Compound  Space group  Method  net magnetic moment μ [μB/atom]
LiMoSiO4  Cmcm  r2SCAN+U  0.00
Ni2Pt7  P-31m  r2SCAN  0.00
Fe2Ge  P-62m  r2SCAN  1.48
BaRu2O6  Pbam  r2SCAN  0.00
SrNiPuS3  Cmcm  r2SCAN  0.67
RbPu(SO4)2  P2/c  r2SCAN  0.00
Sc2Mn3Ni  C2/m  r2SCAN  0.00
K3Cu2RhF9  P-3m1  r2SCAN  0.07
In4SbS8  Cm  r2SCAN+rVV10  0.08
SrPdNpS3  P21/m  r2SCAN  0.58
Ta2MoO6  P42/mnm  r2SCAN+U  0.00
MnCoAs2  Pmc21  r2SCAN  0.00
Sr2Co(SeO3)3  P-1  r2SCAN+U  0.00
Pd3InO6  Cmmm  r2SCAN  0.00
Fr2NpO3  Cmc21  r2SCAN+rVV10  0.00
MgInTiCl6  Cc  r2SCAN+U+rVV10  0.11
TcI2F2  Immm  r2SCAN+rVV10  0.00
GdPdSbO6  P312  r2SCAN  0.78
Li3Ce2NpS6  C2/m  r2SCAN  0.00
Ba4Sr  I4/m  r2SCAN  0.02
MnGa2Br8  C2/m  r2SCAN+U+rVV10  0.00
Y2CuGe4O12  P-1  r2SCAN+U  0.05
Ni2Pd  Pnma  r2SCAN  0.62
Li3YbSb2  P-3m1  r2SCAN  0.00